Calculated properties

- CoTaSe2 (space group P21/c, No. 14): r2SCAN+rVV10 net magnetization 0.00 Bohr magnetons per atom
- AgCuF4 (space group P21/c): r²SCAN net magnetization 0.00 Bohr magnetons per atom